{"formula": "Sb₂S₃", "sg": "C2/m, no. 12", "case": "two-dimensional structure, 2 layers", "experimental value": "bulk Sb2S3 (orthorhombic): band gap = 1.7 eV (0 K, approximate)", "xc": "r²SCAN+D3(BJ)", "calculated band gap [eV]": 1.3}
{"formula": "NaGdO₂", "sg": "I4₁/amd, no. 141", "case": "neutral vacancy on the gadolinium sublattice, 32-atom cell, from the pure elements", "xc": "PBE", "formation energy [eV]": 11.2}
{"formula": "SiO₂", "case": "(100) surface slab, about 8 Å thick, with Se for the outermost O", "xc": "HSEsol", "calculated band gap [eV]": 0.0}
{"formula": "(010) FeAsS surface", "sg": "P2₁/c, no. 14", "case": "14.0 Å film", "xc": "HSE06", "remark": "doubtful: the step to a band edge, which was taken from another method's bands, may not hold here", "electron affinity [eV]": 4.3}
{"formula": "TiMoS3Se", "sg": "P3m1", "case": "Bi substituting for Ti, 1 in 4", "xc": "r²SCAN+D3(BJ)", "density of states within about 0.4 eV of the Fermi level [states/eV per atom]": 0.257}
{"formula": "K₂PdCl₆", "sg": "Fm-3m, no. 225", "xc": "GLLB-SC", "calculated smallest direct gap [eV]": 2.307}
{"formula": "Hf₂TiCN₂", "sg": "I4mm, no. 107", "case": "tungsten substitutional on titanium, 1 in 5", "xc": "PW91", "remark": "doubtful: it includes the strain energy of another functional's geometry", "substitution energy [eV]": 3.0}
{"formula": "(001) ZnSnSb₂ surface", "sg": "P-4m2, no. 115", "case": "4.7 Å film", "xc": "PBEsol", "work function [eV]": 4.7}